When AgInTe2 (I-42d) is measured, the band gap is 0.95 eV (300 K, thermal gap). At the HSEsol level, tetragonal silver indium telluride (space group P4/mmm, #123) shows a calculated E_gap of 0.00 eV.
At the PET-OMAD-S (machine-learned potential) level, monoclinic RhRu (space group P2/m, #10) ((010) biaxial strain, ε = +1.5%) shows a strain energy Es of 11.12 meV per atom and an average in-plane normal stress (+ tensile, − compressive) of 8.642 GPa.
At the PBE+U level, rhombohedral Mn3ScB4O12 (space group R32, #155) shows an average volume per atom of 10.1 Å3/atom.
According to DFT (PBEsol), tetragonal NdLaNa2O4 (space group I-4m2, #119) (uniaxial [110] strain of +2%) has a net magnetization of 0.38 Bohr magnetons per atom.
At the DFT (PBEsol) level, orthorhombic Sn2Ag3Li3 (space group Pmm2, #25) ((001) biaxial strain, ε = -1%) shows an electronic density of states near the Fermi level (within about 0.2 eV) of 0.257 states/eV per atom, a strain energy Es of 1.261 meV per atom and an average in-plane normal stress (+ tensile, − compressive) of -1.039 GPa.
According to HSE06 hybrid DFT, LaSb2FeO6 (space group R3) has a max. atomic spin moment ms of 4.184 μ_B.
At the revPBE level, chalcopyrite magnesium silicon nitride (remark: doubtful: the differences between the cells may be largely numerical noise or rounding) shows a directionally averaged hole effective mass (harmonic mean) of 1.443 m₀.
According to PET-OMAD-S (machine-learned potential), rhombohedral SbBN2 (space group R3m, #160) ((0001) biaxial strain, ε = -0.8%) has an average volume per atom of 10.4 Å3/atom.
At the DFT (PBEsol) level, rhombohedral ordered In0.6Ga0.4P0.6As0.4 (space group R3m, #160) (at 4 GPa) shows a relative change in volume ΔV/V0 of -5.181 %.
At the rVV10 level, trigonal Hf2ZrSSe5 (space group P3m1, #156) (uniaxial [0001] strain of +1%) shows a softest optical mode frequency at q = 0 (negative if unstable) of 16.99 cm-1.
At the r2SCAN meta-GGA level, rhombohedral ordered CdS0.5Se0.5 (space group R3m, #160) ((0001) biaxial strain, ε = +1.5%) (remark: without LO-TO splitting) shows a top zone-centre optical mode of 259 cm-1.
According to HSE06 hybrid DFT, cubic Re2CsO6 (space group Fd-3m, #227) has a calculated E_gap of 0.00 eV.